Au₃Mo (Fm-3m)
functional: LDA
remark: not the ground state; doubtful: the cell and its end members may not have kept one structure
enthalpy of mixing ΔH_mix with respect to pure Im-3m molybdenum and Im-3m gold: 329.9 meV atom⁻¹